Computed values

The (100) surface plane of SnNi2Pu2 (space group P4/mbm, #127) (10.6-Å-thick slab) was studied in HSE06 (remark: not the ground state; doubtful: it includes the strain energy of another functional's geometry), where its specific surface energy equals 1.15 J/m^2. Substitutional cerium on the barium site in cubic SnBaO3 (space group Pm-3m, #221) (1 of 8 replaced) was studied in PBEsol (remark: doubtful), where its substitution energy equals 0.18 eV. Ag substituting for Y in Y3ScO6 (space group R-3) (1 in 12) was studied in PBEsol, where its substitution energy equals 10.20 eV. Hf3TiMo4N4 (space group I4mm) was studied in MACE-MPA-0 (machine-learned potential), where its polycrystalline shear modulus in the Voigt-Reuss-Hill approximation equals 117.7 GPa, its modulus of elasticity (Hill average) equals 308.4 GPa, its highest Gamma-point phonon wavenumber of the calculated cell equals 588.9 cm^-1, its mixing energy relative to HfMoN and TiMoN in the P4/nmm structure equals 6.738 meV/atom, its VRH Poisson's ratio equals 0.310 and its polycrystalline P-wave velocity equals 6.241 km s⁻¹. Within HSE06, the (100) surface plane of Bi2Co2TaSc (space group Pmn2_1, #31) (8.6-Å-thick slab) (remark: doubtful: it includes the strain energy of another functional's geometry) is found to have a specific surface energy of 1.58 J/m^2. A 2D sheet of TaZr2S6 (space group C2/m, #12) (1-layer-thick film) was studied in HSE06+D3(BJ), where its N(E) within ~0.2 eV of EF equals 0.256 states/eV per atom. Within GAM, Ga2Co5Mn (space group I4/mmm, #139) (remark: doubtful: it includes the strain energy of another functional's geometry) is found to have a ΔHf of -0.21 eV per atom. Within r2SCAN, the (110) surface plane of Rh2MnTi (space group P4/mmm, #123) (6.5-Å-thick slab) is found to have a computed Eg of 0.00 eV. Within PET-OMat-S (machine-learned potential), substitutional aluminum on the platinum site in CuPtZr4 (space group P4/mmm, #123) (1 of 4 replaced) is found to have a substitution energy of 1.63 eV. A neutral P vacancy (next to 3 Al and 1 Ga) in GaAl7P8 (space group P-42m) (64-atom cell, from the pure elements) was studied in HSE06, where its formation enthalpy equals 4.56 eV. Within r2SCAN+D3(BJ), ordered InSe0.5S0.5 (space group Pmn2_1, #31) is found to have a cell volume per atom of 28.1 A^3/atom. Within r2SCAN, Mo substituting for Al (6-fold site) in δ-Al3Ni2 (space group P-3m1) (1 in 18) is found to have a N(E) within ~0.4 eV of EF of 0.345 states/eV per atom. Substitutional chlorine on the oxygen site in BeO (space group Pm-3n, #223) (1 of 24 replaced) was studied in PBEsol, where its computed largest Eg near the Fermi energy equals 4.489 eV and its computed highest occupied to lowest unoccupied eigenvalue gap equals 0.000 eV. In experiments on undoped BeO (wurtzite, P63mc), the band gap is 10.63 eV (77 K, direct). Substitutional cadmium on the indium site in InPt2Ba5 (space group Fmmm, #69) (1 of 4 replaced) was studied in HSE06, where its N(E) within ~0.4 eV of EF equals 0.633 states/eV per atom. The (11-20) surface plane of ordered HfSb0.25As0.25P0.5 (space group P-6m2, #187) (7.4-Å-thick slab) was studied in r2SCAN, where its work function Φ equals 4.07 eV. Within r2SCAN+SOC, a neutral C vacancy in VW3CN3 (space group P3m1) (32-atom cell, from the pure elements) is found to have a formation enthalpy of 2.16 eV. Within PBEsol+DMFT, MnNa2H6 (space group Fm-3m, #225) is found to have a max. long-lived d moment (PM state) of 3.238 μ_B and a largest instantaneous d-shell magnetic moment of 3.395 μ_B. Within HSE03, the (100) surface plane of Al5Co2Ta (space group I4/mmm, #139) (3.9-Å-thick slab) is found to have a magnetization M of 0.39 μB/atom. eta2-CuAl (space group C2/m, #12) was studied in mBEEF (remark: doubtful), where its N(E) within ~0.4 eV of EF equals 0.187 states/eV per atom. The (10-10) surface plane of FeMn (space group P-3m1, #164) (4.2-Å-thick slab) was studied in r2SCAN (remark: doubtful: it includes the strain energy of another functional's geometry), where its specific surface energy equals 2.51 J/m^2. A (111)-oriented slab of La6CSb2 (thickness t ≈ 12 Å (ordered-cell indices), Y substitution at the outermost La sites) was studied in PBEsol, where its average distance from each atom to its closest neighbor equals 2.654 Å, its thickness between the outermost atoms equals 8.426 Å and its nearest-neighbour separation between a substitutional atom and the host film equals 2.323 Å. Within HISS, the (10-10) surface plane of Al4NiRh2Ir (space group R-3m, #166) (3.6-Å-thick slab) is found to have a computed Eg of 0.00 eV. A neutral antimony vacancy in LaSr2SbO6 (space group P2_1/c, #14) (simulation box of 40 atoms) was studied in optB88-vdW (remark: doubtful: the moment doesn't fit the electron count, so bands are partly filled on this k-mesh), where its total spin magnetic moment of the cell equals 3.608 μ_B and its largest single-site spin moment (m_max) equals 0.641 μ_B. Within r2SCAN+D3(BJ), WSnNb6S16 (space group Pm, #6) (remark: doubtful: it includes the strain energy of another functional's geometry) is found to have a ΔHf of -1.04 eV per atom.